Simulation summary

* B4PN3 (P-43m, no. 215): PET-MAD-S 1.6 (machine-learned potential) formation energy -0.6 eV/atom
* Zn2SeTe (R-3m): LDA formation energy -0.3 eV/atom
* Sn5SSe5Te4 (P3m1, no. 156): optB86b-vdW (remark: doubtful: it includes the strain energy of another functional's geometry) formation energy -0.2 eV/atom
* PbGeSi14 (P-42m, no. 111): optB88-vdW (remark: doubtful: it includes the strain energy of another functional's geometry) formation energy 0.1 eV/atom
* InAuSSe (R3m, no. 160): PBEsol formation energy -0.2 eV/atom
* K3SbO4 (I-43m): PBEsol formation energy -1.6 eV/atom
* Ir6ZrBaSi4 (P6/mmm, no. 191): PBEsol formation energy -0.7 eV/atom
* ZrGeO4 (I-4m2, no. 119): PBE (remark: doubtful: it includes the strain energy of another functional's geometry) formation energy -2.4 eV/atom
* Sn2GeAl5 (P3m1, no. 156): PBEsol formation energy 0.2 eV/atom
* BiNaF4 (R-3m, no. 166): RPBE formation energy -2.4 eV/atom
* BeCdSeTe (P3m1, no. 156): PBE formation energy -0.4 eV/atom
* Al4GaInN6 (Cm, no. 8): TPSS (remark: doubtful: it includes the strain energy of another functional's geometry) formation energy -1.0 eV/atom